DFT results

Within a mean-field microkinetic model on rev-vdW-DF2 (worse than guessing on published processes), three-step thermal ALD of MoSi2 with MoCl4, SiHCl3 and H2 pulses, in that order, on Si-terminated tetragonal MoSi2(112) (doses: 10 Pa for 2 s then 100 Pa for 10 s then 100 Pa for 10 s, with 5 s purges) (remark: this model missed its lab check; some by-products' volatility is assumed; no growth of MoSi2; that may be false, as this functional puts deposition too far uphill; not yet steady) is found to have a net Mo growth per cycle at 200 °C of 0.00 atoms/nm² and a net Si growth per cycle at 200 °C of 0.00 atoms/nm².

Within GGA-PBEsol, Al on Si's site in a stack of amorphous SiO2 between TiN(001) electrodes with 1.7 more O per nm² (2.1 Å from the electrode's outer plane at interface 1, at a site bonded to 1 N + 3 O, 8.6×10¹³ per cm²) (remark: one site in one model; only its sign was checked against measurements) is found to have a ΔSBH for electrons (positive = increase in effective work function) of 0.28 eV.

ZnEt2 adsorbed on bare Pt(111) (coverage 0.94 per nm², reacted: split into ZnC2H5 (on Pt) and C2H5 (on Pt), 1 Zn-C bond opened) was studied in rev-vdW-DF2 (remark: the same calculation in r2SCAN+rVV10 missed its lab check), where its adsorption energy with surface reaction, referenced to the gas-phase molecule (exothermic negative) equals -2.87 eV.

An In atom (neighbours O at 2.01, 2.05, 2.10, 2.15, 2.40 and 2.63 Å; nearest metal Ga at 2.94 Å; 3.39 Å from the defect) at interstitial H (charge +1; as a hydroxyl; nearest metals Zn at 2.4 Å, Ga at 2.5 Å, In at 2.6 Å, In at 2.9 Å and Ga at 3.0 Å) in amorphous In-Ga-Zn-O (In:Ga:Zn = 3:2:1) was studied in r²SCAN (remark: not checked against measurements; a learned potential made the glass; without the cell's charged background, about 0.2 eV higher per unit of positive charge; with the core hole its sign may differ), where its initial-state In 1s core-level shift (CLS) from the mean In binding energy in the defect-free film equals 0.06 eV and its initial-state indium 1s core-electron binding energy minus that of the same atom without the defect equals 0.39 eV.

W_i in GaSb (gallium(III) antimonide) was studied in DD-RSH-CAM (remark: an unsure finite-size correction; a lower state may be missing; this method missed its lab check on levels), where its zero-phonon line for hole capture in charge state 0 equals 0.53 eV, its relaxation energy E_rel (hole capture, initial charge 0) equals 0.35 eV, its average phonon energy ⟨ħω⟩ for hole trapping at a defect of charge 0 equals 11 meV, its lower limit of the Huang-Rhys parameter for hole capture at q = 0 equals 31.2 and its classical hole capture barrier from the configuration coordinate diagram (initial charge 0) equals 0.02 eV.

Bis(ethylcyclopentadienyl)ruthenium adsorbed on a full inhibitor layer of hexamethyldisilazane (bound by SiMe3(NHSiMe3) + H* → SiC3H9* + SiC3H11N; 0.7 per nm²) on model SiOCH: methylated a-SiO2, 2.8 Si-CH3 nm⁻², 1.4 OH nm⁻² (1.45 nm² cell) was studied in transition-state theory on HSE06-D3(BJ)//r2SCAN+rVV10 (remark: not checked against measurements; one patch of a glass that a learned potential made; the slab may have a lower form; with estimated vibrations), where its Arrhenius Ea for molecular desorption at 250 °C equals 0.73 eV, its log10 of the molecular desorption rate constant in s⁻¹ at 150 °C equals 9.5, its log10 of the molecular desorption rate constant in s⁻¹ at 250 °C equals 11.2 and its log10 of the molecular desorption rate constant in s⁻¹ at 350 °C equals 12.3.

A surface Ir atom (bonded to 9 Ir, and to Zn of the adsorbate; level with the adsorbate-free surface's top heavy atom; one of 3 alike) beside the adsorbed product of the step ZnEt* → Zn* + Et* (earlier: ZnEt2 dissociates at its bond to Et) on bare Ir(111) (coverage 0.98 per nm²) was studied in r2SCAN ΔSCF on r2SCAN+rVV10 geometries (remark: its lab check passed, but had no case like this; the product may have lower forms), where its binding energy of the Ir 4f7/2 photoemission line (zero at the Fermi level, calibrated using one measured line) equals 60.30 eV, its binding energy offset of the iridium 4f7/2 photoemission peak from the substrate's own peak equals -0.51 eV, its initial-state contribution to the Ir 4f7/2 core-level shift relative to the substrate peak equals -0.55 eV and its final-state contribution to the Ir 4f7/2 core-level shift relative to the substrate peak equals 0.04 eV.

H2O adsorbed on a full inhibitor layer of bis(dimethylamino)dimethylsilane (bound by SiMe2(NMe2)2 → SiC4H12N* + C2H6N*; 1.3 per nm²) on bare W(110) (1.48 nm² cell) was studied in rev-vdW-DF2//r2SCAN+rVV10 (remark: r2SCAN+rVV10 missed its lab check on layers' densities and losses), where its molecular E_ads, negative for exothermic adsorption equals -0.20 eV.

The band of the bend of NH bonded to two Si (the lower in wavenumber of 2 such; one mode per cell) at the reacting site before the step N-H* + SiMe2(NMe2)2 → N-SiMe(NMe2)2* + CH4 on β-Si3N4(0001) surface terminated with 6.0 NH2 and 6.0 NH per nm² (1.5 nm² cell) was studied in GGA-PBEsol (remark: not checked against measurements; less sure, as it couples to atoms that were held; rough, from few k-points), where its infrared intensity per cell, sum of the two in-plane polarizations equals 11 km/mol.

the surface reaction RhCl(CO)2* + Al* ⟶ Rh(CO)2* + AlCl* on the Rh(111) slab was studied in r2SCAN+rVV10//rev-vdW-DF2 (remark: the same calculation in rev-vdW-DF2 missed its lab check; the saddle is only one stage's, and another may be higher; DFT didn't follow the whole path; the slab's lower magnetic state isn't used), where its Ea relative to separately adsorbed reactants equals 0.35 eV.

Within rev-vdW-DF2 with spin-orbit coupling, an antiparallel bilayer of CdI2-type CaCl2 on InSe in AbbA BaC stacking (sites lettered from the bottom, anions in capitals, strained to a common lattice) (remark: not checked against measurements) is found to have a VBM energy at 0.19 of the way from Γ to K, with the vacuum level above the slab set to zero of -6.054 eV, a wavefunction weight on layer 1 from the bottom at the valence band edge Ev of 96 %, a wavefunction weight on layer 2 from the bottom at the valence band edge Ev of 4 %, an E_CBM at Γ w.r.t. the vacuum above the top surface of -4.608 eV, a share of the CBM partial charge density in layer 1 from the bottom of 97 % and a share of the CBM partial charge density in layer 2 from the bottom of 3 %.

Within r2SCAN+rVV10, clean c-TaN(100) substrate, distorted, after MoOCl4 adsorption (coverage 0.65 per nm², intact) (remark: partly dissociated, with a bond stretched by over 18%; the thin slab distorts; the surface is metastable, as it has a lower form; at best metastable, as a reacted form is lower in r2SCAN+rVV10) is found to have a substrate deformation energy E_def,sub of 2.50 eV, a deformation energy of the adsorbate of 4.91 eV, an interaction energy of adsorbate and substrate frozen in their adsorbed geometries of -14.96 eV, an adsorption energy contribution from nonlocal vdW correlation of -0.75 eV, a change in zero-point energy upon adsorption of 0.04 eV and a top harmonic vibrational wavenumber of the adsorbate of 748 cm^-1.

Within scalar-relativistic r2SCAN, the isolated neutral Xe–Os diatomic system (lowest electronic state found, spin-unrestricted) is found to have a 2M_S at R = 0.4 Å of 0.00, a 2M_S at R = 0.45 Å of 0.00, a 2M_S at R = 0.5 Å of 0.00, a 2M_S at R = 0.6 Å of 2, a 2M_S at R = 0.7 Å of 0.00 and a 2M_S at R = 0.8 Å of 0.00.

(cyclopentadienyl)tris(dimethylamido)hafnium adsorbed on a full inhibitor layer of butylamine (bound by BuNH2 + OH* → C4H10N* + H2O; 4.2 per nm²) on a-HfO2 (6.7 OH/nm²) (1.19 nm² cell, gas at 10 Pa) was studied in transition-state theory on rev-vdW-DF2//r2SCAN+rVV10 (remark: not checked against measurements; one patch of a glass that a learned potential made; with estimated vibrations), where its log10(θ) at adsorption-desorption equilibrium for the intact molecule, 250 °C, reactions ignored equals -8.9.

Within scalar-relativistic ωB97M-V, the isolated neutral Ni–Cd diatomic system (lowest electronic state found, head-on collision, by centre-of-mass energy) (remark: not checked against measurements) is found to have a minimum interatomic separation R_min in a collision at 1 eV of 2.028 Å, a minimum interatomic separation R_min in a collision at 3 eV of 1.863 Å, a minimum interatomic separation R_min in a collision at 10 eV of 1.612 Å, a minimum interatomic separation R_min in a collision at 30 eV of 1.363 Å, a minimum interatomic separation R_min in a collision at 100 eV of 1.090 Å and a minimum interatomic separation R_min in a collision at 300 eV of 0.843 Å.

Within r²SCAN, P_O in B-ditantalum pentoxide (on the 8f site with 2 Ta neighbours at a mean 1.92 Å) is found to have a Bader charge on P for defect charge state q = +7 of 3.88 e, a Bader charge on P for defect charge state q = +5 of 2.38 e, a Bader charge on P for defect charge state q = +3 of 1.30 e and a Bader charge on P for defect charge state q = -1 of -0.88 e.

Within transition-state theory on CCSD(T)//PBE0-D3(BJ), the gas-phase reaction VCl4 + HF → VFCl3 + HCl (remark: not checked against measurements; the barrier from the reactants' complex may be much higher) is found to have a lg(k′/s⁻¹) at 200 °C and 100 Pa coreactant partial pressure, pseudo-first-order of -2.7, a lg(k′/s⁻¹) at 300 °C and 100 Pa coreactant partial pressure, pseudo-first-order of -1.7 and a lg(k′/s⁻¹) at 400 °C and 100 Pa coreactant partial pressure, pseudo-first-order of -0.9.

the aqueous cleavage of the In-As bond of In(OH)2(H2O)-AsH2 (a cluster model of InAs) by OH⁻ (3 further explicit waters, etchant at 1 mol/L, hydrolysis) was studied in ωB97M-V/C-PCM//B3LYP-D4 (remark: this method missed its lab check; includes the metal's uptake of water; the metal may hold too few waters), where its free energy of the pre-reaction complex with respect to the isolated reactants at 25 °C equals -60.3 kJ/mol, its Gibbs energy of the intermediate relative to the separated reactants (with the bond broken and no new group other than water on the metal, 25 °C) equals 37.4 kJ/mol, its Gibbs free energy change from the isolated reactants to the second transition state (hydrogen transfer) at 25 °C equals 50.0 kJ/mol and its Gibbs energy ΔG of the post-reactive complex relative to the reactants at infinite separation (25 °C) equals 0.1 kJ/mol.

Within r2SCAN+rVV10, a top La atom (originally bonded to 9 F) carrying 1 acnac (the surface has 1 F fewer; acnac = 4-iminopent-2-en-2-olate) on LaF3(0001) (1.33 nm² cell) is found to have a QTAIM charge of the La atom of 2.36 e, a sum of the Bader charges of the ligands of -0.69 e, a La atom outward displacement of 0.13 Å, a minimum bond length of the La atom to the surface of 2.42 Å and a number of surface bonds retained by the La atom of 8.

Within RPBE//rev-vdW-DF2, the reaction Al(CH3CH(CH2)CH3)2(acac)* → Al(CH3CH(CH2)CH3)(acac)* + CH3CH(CH2)CH3* on Al/Rh-terminated RhAl(110) (acac: acetylacetonate) (remark: only an estimate, as no saddle converged; the reactant is unbound in this method, so this means little) is found to have a forward barrier Ea,fwd, referenced to the adsorbed reactant of 0.60 eV.

A Zn atom (neighbours O at 1.90, 1.95, 2.05 and 2.07 Å; nearest metal Zn at 2.83 Å; 4.55 Å from the defect) at an O vacancy (charge +1; the missing O was bonded to 1 In, 2 Ga and 1 Zn; nearest metals Ga at 1.7 Å, Zn at 2.2 Å, In at 2.6 Å, Ga at 2.8 Å and Ga at 3.1 Å) in amorphous In-Ga-Zn oxide (In:Ga:Zn = 1:3:6) was studied in LAK on r2SCAN geometries (remark: not checked against measurements; a learned potential made the glass; the isotropic part lacks core polarization; this form is never the stable one in HSE06), where its ⁶⁷Zn isotropic hyperfine parameter A_iso equals 16.8 MHz, its ⁶⁷Zn HFC tensor principal value of least magnitude equals 16.0 MHz, its ⁶⁷Zn hyperfine coupling Ayy (intermediate-magnitude principal value) equals 16.4 MHz and its largest-magnitude principal component of the zinc-67 hyperfine interaction equals 18.0 MHz.

Within r2SCAN-D4//rev-vdW-DF2, solid Ta(acac)(OMe)4 (molecular crystal, space group Pbca, 8 formula units per primitive cell) (remark: the same calculation in rev-vdW-DF2 missed its lab check on differences between like compounds) is found to have a sublimation energy excluding zero-point and thermal contributions of 118.3 kJ/mol, an enthalpy of sublimation at 298 K, estimated as the static sublimation energy minus 2RT of 113.3 kJ/mol and a D4 contribution to ΔE_sub (static) of 60.4 kJ/mol.

the Σ33(118)[1-10] symmetric tilt boundary in a bcc Mo bicrystal was studied in r²SCAN, where its distance from the centre of the largest interstitial void to the nearest atomic nucleus equals 2.03 Å.

Within r2SCAN+rVV10, monoclinic (P21/c) ZrO2 with Si on 6.25% of the cation sites and Ce on 6.25% of the cation sites (stress-free, one quasi-random Zr28Si2Ce2O64 cell) (remark: the monoclinic phase is strongly distorted) is found to have a Q_Bader(Si), mean of 3.29 e, a Q_Bader(Zr), mean of 2.68 e, a Q_Bader(Ce), mean of 2.42 e and a Q_Bader(O), mean of -1.35 e.

the gas-phase reaction Al(CH3CH(CH3)O)(CH3)2 → Al(CH3CH(CH3)O)(CH3) + CH3 was studied in a collision-limit estimate on PBE0-D3(BJ) with Lindemann falloff (remark: not checked against measurements), where its log₁₀ kub (s⁻¹), upper bound at T = 300 °C and p(N2) = 100 Pa equals -12.3.

Within RPBE//r2SCAN+rVV10, the removal of one surface atom as Ag(g) on initially bare Ag(100), after adsorbing 12.0 Cl per nm² (1.33 nm² cell) (remark: not checked against measurements; a rebuilt layer, which a real surface needn't reach; an upper bound) is found to have an energy required for removal at the least strongly held site found, any ligands being taken from the surface of 1.90 eV.

Within PBE0-D3(BJ)//ωB97X-D3(BJ), the dissociative attachment process e + MoClBr2 → Br⁻ + MoClBr in the gas phase (remark: not checked against measurements) is found to have a thermochemical reaction threshold ΔE(0 K) of 0.08 eV.

The reaction N-H* + HfCp(OMe)3 → N-Hf(C5H5)(OMe)2* + MeOH (HfCp(OMe)3 = (cyclopentadienyl)trimethoxohafnium) on AlN(0001) with a mixed 3:1 NH2:NH3 termination, one group on every top Al atom (1.00 nm² cell) was studied in r2SCAN+rVV10 (remark: not checked against measurements; the polar slab has an unscreened field), where its ΔE_rxn (separated reactants → adsorbed products) equals -0.31 eV, its net reaction energy with reactants and products at infinite separation equals -0.18 eV and its by-product desorption energy equals 0.13 eV.

Within LAK on r2SCAN geometries, a Zn atom (bonded to 4 O; 2.33 Å from the defect) at interstitial H (charge -1; as a hydroxyl; nearest metals In at 2.3 Å, Zn at 2.3 Å, In at 2.4 Å, In at 2.5 Å and In at 2.9 Å) in amorphous In-Zn mixed oxide with a molar In-to-Zn ratio of 2:1 (remark: such values missed their lab check; a learned potential made the glass; it may ionize in a larger cell; metals trap two of the electrons, and in HSE06 such forms are almost never as stable as charge +1; includes a lasting rearrangement of the glass) is found to have a QCC C_Q for Zn-67 of 18.0 MHz.

Pd_Si in Si (elemental silicon) (charge -1, spin 1/2, about C1 symmetry, nucleus: Si with 4 Si at 2.34 to 2.36 Å, 3.85 Å from the atom with the most spin) was studied in PBEsol on HSE06 geometries (remark: not the lowest state that a search found; the ground state is unsure; rough, as it's sensitive to the k-mesh; the isotropic part lacks core polarization), where its Fermi-contact hyperfine coupling a for silicon-29 equals -16.9 MHz and its anisotropic part b of the silicon-29 hyperfine interaction (where A∥ = a + 2b) equals -2.09 MHz.

interstitial Se inside the layer in free-standing monolayer GaSe was studied in dielectric-dependent range-separated hybrid r2SCAN (remark: the defect holds the carrier little better than the perfect sheet does; a charge is only barely stable; such values missed their lab check), where its trap level Et − Ev (+1/+2) equals 0.14 eV, its trap depth Ec − Et (+1/+2) equals 3.60 eV, its (+2/+1) charge transition level relative to the vacuum level equals -6.65 eV, its trap level Et − Ev (0/+1) equals 0.30 eV, its trap depth Ec − Et (0/+1) equals 3.43 eV and its (+1/0) charge transition level relative to the vacuum level equals -6.49 eV.

Within ωB97M-V//ωB97X-D3(BJ), the gas-phase dissociation SiMe3(OEt)⁺ → SiMe2(OEt)⁺ + CH3 (remark: not checked against measurements) is found to have a fragmentation energy at 0 K of 0.67 eV.